Simulation summary

With r²SCAN, we obtain for scandium pyrosilicate [P21/c, No. 14] a net magnetic moment μ of 0.00 μB/atom.

Calculations on Co3Ge4Si3 (321) [Im-3m, No. 229] (spin-unpolarized) with r²SCAN yield a vacuum work function of 4.70 eV.

With r²SCAN, we obtain for NiCu3 [Pm-3m, No. 221] a modulus of elasticity in shear of 58 GPa and an elastic modulus (E) of 158 GPa.

With r²SCAN, we obtain for Sc3MgB4N2 [R-3m] a net magnetic moment μ of 0.00 μB/atom.

Calculations on cubic lanthanum aluminum oxide with Meep, on r2SCAN with the gap of HSE06 yield a polarization extinction ratio (PER) of the wire grid at 193 nm of 13.6 dB and a wire-grid transmittance T at λ = 193 nm of 26 %.

Calculations on Li6Mg2SnS6 [R-3, No. 148] with HSE06 with spin-orbit coupling where it matters, at 300 K yield a HSE06 hole DOS mass of 5.28 m_0.

With r²SCAN, we obtain for Ba2PbSbO6 (0001) [R-3, No. 148] a surface energy σ of 0.51 J/m^2.

Calculations on CdGeSe3 [C2221, No. 20] with r2SCAN+rVV10 yield a bulk elastic modulus of 29 GPa.

Calculations on the (110) surface of NiPtO3 [Pna21] with r2SCAN+U (remark: may be polar) yield a surface energy σ of 1.82 J/m^2.

With a model fitted to full electron-phonon transport (PBEsol, on bands fitted to HSE06's, with spin-orbit coupling), we obtain for zinc-blende SnSi (carriers: holes) a p-type PF_max (averaged over directions, model fitted to full electron-phonon matrix elements) of 47 μW/(cm K²).

With HSE, we obtain for HgGa2SiSb4 [I-42m, No. 121] a calculated direct gap Eg^dir of 0.47 eV.

Calculations on K2LiVO4 [Cmc21] with r²SCAN yield a calculated bandgap of 4.35 eV.

With r²SCAN, we obtain for CoNiBe2 [P4/mmm, No. 123] a phonon-limited resistivity at 300 K along the most conductive direction (r2SCAN) of 4.51 μΩ·cm.

With r²SCAN, we obtain for Fe5OsBe4Si6 [P4/mmm, No. 123] an enthalpy of formation of -0.25 eV atom⁻¹.

With GGA-PBEsol, we obtain for Ba2PtIrO6 [P-3m1, No. 164] a volumetric mass density of 8.43 g cm⁻³, an energy relative to competing phases of 86 meV/atom and a total DOS at the Fermi energy of 0.74 per eV per atom.

Calculations on Mo4TcSiB2 [I4/mcm, No. 140] (spin-orbit: if heavy) with r²SCAN yield an ω_log (r2SCAN, with any SOC correction) of 19.8 meV, a clean-limit λL (r2SCAN, SOC-corrected where applicable) of 63 nm, a clean-limit coherence length (r2SCAN, with any SOC correction) of 15 nm, a relative spread of the superconducting gap over the Fermi surface (r2SCAN, with any SOC correction) of 21 % and a λ⟨ω²⟩ (r2SCAN, with any SOC correction) of 684 meV².

With r2SCAN, of the electrons alone, at long wavelengths, we obtain for zircon-type LuPO4 [I41/amd] a linear birefringence of 0.095 and a refractive index (RI) of 1.779. In the lab, it shows a refractive index of 1.675 (at 589 nm, in the basal plane).

With r2SCAN+rVV10, harmonic, we obtain for SiSF8 [Cmm2, No. 35] (remark: relaxed again to a volume 12% smaller than its try's) a r2SCAN wavenumber of the lowest Γ-point optical phonon (negative when imaginary) of 12 cm-1, an ω_max(Γ) (r2SCAN, no LO-TO splitting) of 1012 cm-1, a minimum r2SCAN phonon frequency at cell-doubling zone-boundary points (negative if imaginary) of -46 cm-1, a frequency of the most unstable phonon mode from r2SCAN (negative, or 0 if all modes are stable) of -46 cm-1 and a maximum phonon wavenumber at the r2SCAN level of 1046 cm-1.

Calculations on Zr4Mo3Re3Tc2 [Amm2, No. 38] with the Boltzmann equation for a metal (r2SCAN, scaled by Ziman's formula, with PBEsol's spin-orbit correction) yield a ρph(77 K) from Ziman's formula (r2SCAN, with any SOC correction) of 16.94 μΩ·cm.

Calculations on KNaTa2Si4O14 [Pc, No. 7] with r²SCAN yield a cell volume per atom of 13.8 Å³/atom.

With r2SCAN, Reuss's bound at 300 K, we obtain for Be2GeO4 [I-42d, No. 122] a r2SCAN-calculated K_Reuss at 300 K of 179.0 GPa.

Calculations on Cu2Ta3NbO11 [Cc] with r2SCAN+U yield a bulk elastic modulus of 187 GPa.

With Boltzmann equation in r2SCAN+U, we obtain for LiFe2GaRh2O8 [P43212, No. 96] (temperature: 300, grain: 50) (remark: without scattering by spins) an average lattice thermal conductivity at 300 K from the Boltzmann transport equation with r2SCAN+U of 20.24 W/m-K, a minimum over directions of the lattice thermal conductivity κl at 300 K from Boltzmann transport using r2SCAN with a Hubbard U correction of 20.10 W/m-K, a lattice thermal conductivity anisotropy κ_max/κ_min at 300 K (r2SCAN+U, BTE) of 1.02 and a r2SCAN+U direction-averaged lattice thermal conductivity κL for 50 nm grains at 300 K of 4.5 W/m-K.

Calculations on hafnium disilicide [Fddd, No. 70] with GGA-PBEsol yield a volumetric mass density of 8.26 g cm⁻³, an energy relative to competing phases of 46 meV/atom and a total DOS at the Fermi energy of 0.31 per eV per atom. In the lab, HfSi2 (orthorhombic, Cmcm) shows a density of 8.03 g/cm³ (theoretical (X-ray) density).